Compound & System & Functional & Remark & C_Q(¹⁷O) [MHz] & Asymmetry parameter η of the electric field gradient tensor \\
\hline
a-In–Ga–Zn–O with cation ratio In:Ga:Zn = 4:1:1 & O atom (of a hydroxyl; neighbours Zn at 1.92 Å (which has 5 O), In at 2.26 Å (5 O); H at 0.974 Å; 0.97 Å from the defect) at interstitial H (charge -1; as a hydroxyl; nearest metals Zn at 2.5 Å, In at 2.8 Å, In at 2.8 Å, Ga at 3.0 Å and Ga at 3.1 Å) & LAK on r2SCAN geometries & such values missed their lab check; a learned potential made the glass; it may ionize in a larger cell; metals trap two of the electrons, and in HSE06 such forms are almost never as stable as charge +1 & -6.15 & 0.47 \\
InGaZnO₄ (amorphous, low density, 4.75 g/cm³) & O atom (bonded to 1 In, 1 Ga and 1 Zn; 3.00 Å from the defect) at an O vacancy holding two H (charge +2; as one H on metal and a hydroxyl; the missing O was bonded to 1 In and 3 Zn; nearest metals Zn at 1.9 Å, In at 1.9 Å, Zn at 2.0 Å, Zn at 3.1 Å and Zn at 3.2 Å) & r²SCAN & such values missed their lab check; a learned potential made the glass & 4.44 & 0.71 \\